180° ferroelectric domain wall parallel to (010) in the polar orthorhombic (Pca2_1) phase of HfO2, with the tetragonal pattern reversed and the polar layers in register, which is locally Pbca, strained across the polar axis by -3% along a and 0% along b / r2SCAN+rVV10 / average hafnium bond length within a domain 2.129 Å / mean Hf bond length at the domain wall 2.127 Å / average bond distance around Hf in the transition state of domain-wall migration 2.117 Å